Simulation summary

CuAu-ordered Ga$_{0.5}$Al$_{0.5}$As, cobalt-for-gallium substitution, atomically ordered alloy by r2SCAN meta-GGA → r$_{min}$(Co–As), charge state q = -1 2.39 Å, magnitude of the Co displacement from its lattice site for defect charge -1 0.02 Å
HfO2 (Pca21), F on O's site next to interstitial H, charge -1, spin 1/2, on the O site with 3 Hf at a mean 2.10 Å, about C1 symmetry, nucleus: O with 4 Hf at 2.10 to 2.24 Å, 3.93 Å from the atom with the most spin by PBEsol on HSE06 geometries (remark: this charge is never the stable one; the electron may be partly the host's own) → ¹⁷O Fermi contact term -9.59 MHz, axial component of the ¹⁷O hyperfine tensor, (A∥ − A$_{iso}$)/2 -3.42 MHz, electric quadrupole interaction constant eQV_zz/h of O-17 -1.43 MHz, atomic spin population (Voronoi partitioning) 0.058 electrons
a-InGaZnO (In:Ga:Zn = 1:3:6), O atom (neighbours Zn at 1.96 Å (which has 4 O), Zn at 2.00 Å (4 O), Zn at 2.05 Å (4 O), Zn at 2.19 Å (4 O), In at 2.60 Å (6 O)), melt-quench model no. 5, without defects, 1 eV smearing, energy calibration from the experimental ZnO peak position by LAK with a full core hole on r²SCAN geometries (remark: such values missed their lab check; a learned potential made the glass) → O K-edge XANES onset energy at σ = 0.25 Mb 531.99 eV, O K-edge XAS intensity-weighted average energy (IWAE, 528–548 eV) 538.18 eV, E$_{peak}$ (O K-edge XAS, peak 1 of 2) 534.5 eV, O K-edge absorption peak energy (2nd of 2 peaks) 539.9 eV
loss of one F atom from adsorbed CF$_2$ to the Mo(110) surface, leaving CF* and F* by optB88-vdW//rev-vdW-DF2 (remark: not checked against measurements) → ΔE$_{rxn}$ (species adsorbed separately) -2.40 eV
a-InGaZnO (In:Ga:Zn = 1:1:2), O atom (bonded to 2 Ga and 1 Zn; 2.91 Å from the defect) at interstitial H (charge -1; as a hydroxyl; nearest metals Zn at 2.4 Å, Zn at 2.5 Å, Zn at 2.5 Å, Ga at 2.5 Å and Zn at 2.9 Å) by r2SCAN meta-GGA (remark: not checked against measurements; a learned potential made the glass; it may ionize in a larger cell; metals trap two of the electrons, and in HSE06 such forms are almost never as stable as charge +1; without the cell's charged background, about 0.2 eV higher per unit of positive charge; with the core hole its sign may differ) → ΔE$_B$(O 1s, initial state) with respect to the pristine-film O average 0.36 eV, initial-state chemical shift of the O 1s XPS binding energy from the same atom's defect-free value 0.04 eV
N_O with added H near the a-Al$_2$O$_3$/a-InGaZnO$_4$ interface, 6.5 Å deep in a-InGaZnO$_4$, measured from interface 1 by HISS (remark: one site in one model; includes a wider rearrangement of the stack; the passivant doesn't stay bonded at the defect; not checked against measurements) → dissociation energy for release of a free H atom, defect charge q = +3 in both initial and final states 3.00 eV, dissociation energy for release of a free H atom, defect charge q = +2 in both initial and final states 2.46 eV
subsurface interstitial N under the Si/Ti-terminated TiSi(210) surface, axes b < c < a, the most weakly bound atom of an adsorbed layer of 10.3 N atoms/nm² (10 per cell), with the others left on the surface, most stable site up to 2.15 Å deep by rev-vdW-DF2 (remark: the layer reconstructs the surface, and other reconstructions may be lower) → maximum host-atom displacement induced by all N atoms in the cell 1.78 Å, E$_{strain}$ of the host lattice (whole cell, due to all N atoms) 8.07 eV
silicon vacancy (V_Si) in the vicinity of the Si(001)-Si$_2$N$_2$O interface, Δz = 5.0 Å into Si from interface 2, site with coordination 4 (all Si) by TASK (remark: one site in one model; one charge is only metastable; a nearby site is lower; a lower state of another sort isn't counted; the carrier is trapped on other atoms nearby; the same calculation in HSE06 missed its lab check) → trap energy E$_T$ − E$_V$ for the -1/-2 transition, referenced to the Si valence band 1.25 eV
In-Ga-O in the amorphous phase (In:Ga at. ratio 1:1), O atom (neighbours Ga at 1.83 Å (which has 4 O), Ga at 1.94 Å (4 O), In at 2.08 Å (5 O); 2.47 Å from the defect) at interstitial H (charge -1; as H on metal; nearest metals Ga at 1.6 Å, In at 2.0 Å, Ga at 2.7 Å, In at 2.7 Å and Ga at 3.3 Å) by LAK ΔSCF on r²SCAN geometries (remark: not checked against measurements; a learned potential made the glass; usually not the lowest form at this charge; without the cell's charged background, about 0.2 eV higher per unit of positive charge) → O 1s core-level binding energy shift relative to the O average in the defect-free film -0.09 eV
F_i in a-Ga-Zn-O (Ga:Zn = 2:1), mean over sites, E$_F$ = E$_c$, versus ½F$_2$ by r2SCAN meta-GGA (remark: a learned potential made the glass; not checked against measurements) → E$_{form}$, charge state -1 -3.55 eV
decomposition of adsorbed CH$_3$OH to adsorbed CH$_3$ and adsorbed OH on Ir(111) with 7.8 preadsorbed Cl atoms per nm², 1.03 nm² surface supercell by optB88-vdW//rev-vdW-DF2 (remark: not checked against measurements; the layer rearranges into a higher form than its reference, and a lower one may exist; the search may have missed a lower arrangement of the layer) → ΔE$_{rxn}$ (species adsorbed separately) 0.63 eV
LaF$_3$ (0001) surface, ligand transfer F* + HBr → Br* + HF, which hands Br to a top La atom (originally bonded to 9 F), surface unit cell of 1.33 nm² by rev-vdW-DF2//r²SCAN+rVV10 (remark: r2SCAN+rVV10 missed its lab check on barriers; a lower path may exist) → reaction barrier with respect to the adsorbed reactant 0.13 eV, energy of the TS referenced to the separated reactants -0.30 eV, reverse activation energy from the adsorbed products 0.32 eV
reactant complex of the gas-phase oxygen transfer Cu(acac) + N2O → CuO(acac) + N2, singlet; acac: acetylacetonate by PBE0-D3(BJ)//ωB97X-D3(BJ) (remark: not checked against measurements) → ΔH_298 with respect to the isolated reactants -70.0 kJ/mol
SiO2 on Si0.5Ge0.5(001) strained to Si, Si dangling bond (backed by two Si and one Ge, a centre of the Pb family) near the interface, 0.9 Å into the Si0.5Ge0.5 from interface 1, total charge 0, reaction: Si-F + H2O → Si-OH + HF by HSE06 + transition-state theory with a kT/h prefactor (remark: one path at one site in one model; not checked against measurements) → zero-point-corrected log10 of the reverse reaction rate in s⁻¹ at 125 °C 1.5, zero-point-corrected log10 of the reverse reaction rate in s⁻¹ at 400 °C 6.4
C-type yttrium sesquioxide, complex of an aluminum-for-yttrium substitution and a native oxygen interstitial, charge +1, spin 1/2, on the Y site with 6 O at a mean 2.28 Å, about C1 symmetry, nucleus: O with 1 O at 1.44 Å and 3 Y at 2.24 to 2.37 Å, 3.42 Å from the atom with the most spin by r²SCAN on HSE06 geometries (remark: this charge is never the stable one) → electric quadrupole interaction constant eQV_zz/h of O-17 -17.7 MHz, atomic spin population (Voronoi partitioning) 0.059 electrons
diamond(111), with one H on each top C atom, C atom (in C2H5Zn; bonded to 2 H, C and Zn) of the adsorbed product of the step C-H* + ZnEt2 → C-ZnEt* + C2H6, coverage 1.14 per nm² by r²SCAN ΔSCF on r²SCAN+rVV10 geometries (remark: not checked against measurements; the product may have lower forms) → C 1s binding energy shift referenced to C bonded to 2 H, C and Zn in gaseous diethylzinc -1.55 eV, ΔE$_i$ for C 1s relative to C bonded to 2 H, C and Zn in gaseous ZnEt2 -0.25 eV, final-state (screening) part of the C 1s shift (relative to C bonded to 2 H, C and Zn in gaseous ZnEt2) -1.30 eV
gas-phase abstraction pathway from SiH(CH$_3$)$_3$ + CH$_3$ to Si(CH$_3$)$_3$ + CH$_4$ by PBE0-D3(BJ)//ωB97X-D3(BJ) (remark: the same calculation in ωB97M-V missed its lab check on activation energies) → enthalpy of activation at 298 K (doublet pathway, from separated reactants) 20.1 kJ/mol
boron at the coincidence-site-lattice interface between copper (111) and tantalum-terminated rock-salt TaN(111), one impurity atom per 0.72 nm², near-coincidence match of 13:9 surface cells, in-plane rotation 13.9°, misfit accommodated by straining TaN -2.3% and -2.3% by r2SCAN meta-GGA (remark: this method missed its lab check; an idealized interface, with no sites tried inside the TaN; the partner has distorted; the conductor would break within itself first) → change in Griffith work of interfacial separation per solute atom (Rice-Wang, negative if embrittling), solute on the TaN fracture surface 0.03 eV, W$_{sep}$(segregated) − W$_{sep}$(clean) per unit area, solute on the TaN fracture surface 0.01 J/m^2
amorphous Ga-Zn oxide (Ga:Zn = 5:1), Zn atom (bonded to 4 O; 3.28 Å from the defect) at an O vacancy holding one H (charge +1; as H on metal; the missing O was bonded to 3 Ga; nearest metals Ga at 1.6 Å, Ga at 2.0 Å, Ga at 3.0 Å, Ga at 3.1 Å and Zn at 3.3 Å) by HSE06 on r²SCAN geometries (remark: such values missed their lab check; a learned potential made the glass; includes a lasting rearrangement of the glass; the sign means little, as η is near 1) → ⁶⁷Zn quadrupole coupling constant (C_Q) -34.6 MHz
zirconium diffusion along the coincidence-site-lattice interface between iridium (111) and titanium-terminated TiN(111), 16:13 lattice match, 13.9° rotation, strains of 0.8% and 0.8% in TiN by r2SCAN meta-GGA (remark: this method missed its lab check; an idealized interface) → energy of Zr in the substitutional position above its ground-state configuration there 0.00 eV
polar orthorhombic (Pca21) Hf0.5Zr0.5O2 with Ba on 3.12% of the cation sites and compensating vacancies on 1.56% of the O sites, clamped to the polar phase's (111) plane at +2% biaxial strain, in its own lowest orientation, one quasi-random Zr16Hf15BaO63 cell by DFT (PBEsol) (remark: not checked against measurements) → smallest pseudocubic lattice constant 5.081 Å, intermediate-length cell edge in the pseudocubic setting 5.113 Å, length of the longest pseudocubic cell edge 5.307 Å
NiSi (Pnma), interstitial O, under 1 bar of O2, if no compound forms by RPBE on rescaled r²SCAN geometries (remark: not checked against measurements) → base-10 logarithm of the solid solubility of oxygen at 100 °C in atoms per matrix atom -10.0, base-10 logarithm of the solid solubility of oxygen at 400 °C in atoms per matrix atom -7.6, base-10 logarithm of the solid solubility of oxygen at 800 °C in atoms per matrix atom -6.4
the gas-phase protolysis WBr5 + N2H4 → W(NH2NH)Br4 + HBr by transition-state theory with Eckart tunneling on PBE0-D3(BJ)//ωB97X-D3(BJ) (remark: the same calculation in ωB97M-V missed its lab check on rates; overstated, as the saddle lies below the reactants; strong spin-orbit coupling is left out) → log₁₀[k$_∞$(100 °C)/(cm³ molec⁻¹ s⁻¹)] -11.9, log₁₀[k$_∞$(200 °C)/(cm³ molec⁻¹ s⁻¹)] -12.6, log₁₀[k$_∞$(300 °C)/(cm³ molec⁻¹ s⁻¹)] -13.0, log₁₀[k$_∞$(400 °C)/(cm³ molec⁻¹ s⁻¹)] -13.2
diamond:Ga (Fd-3m host, 3.12% Ga occupancy of the C sites, 5.5×10²¹ dopants per cm³), neutral dopants on a regular lattice, r2SCAN cell of the dopant-free crystal, SOC off by HSE06 on r²SCAN geometries (remark: not checked against measurements) → theoretical intrinsic band gap of the host material 5.296 eV